First-principles data

compound & space group & case & method & maximum PM-phase persistent d-shell moment [Bohr magnetons] & maximum equal-time d-shell moment [Bohr magnetons] & quasiparticle mass enhancement 1/Z \\
\hline
Y2Pd4SnSi3 & Amm2 & on the lattice of Y2Mn4SnSi3 & PBEsol+DMFT & 0.026 & 0.739 & 1.015 \\